Calculated properties

Formula & Space group & Method & Result \\
\hline
hexagonal delafossite YCuO$_{2}$ & - & DFT (r2SCAN) & frequency of the most intense IR-active phonon 329 1/cm; integrated intensity of the strongest infrared absorption band 1383 km/mol; summed IR intensity ΣI_IR 2272 km/mol; highest infrared-active longitudinal optical mode frequency 726 1/cm \\
LiSiBO4 & I-4 & DFT (r2SCAN) & averaged Li self-IFC 60 N/m; averaged Si self-IFC 765 N/m; averaged B self-IFC 509 N/m; averaged O self-IFC 393 N/m \\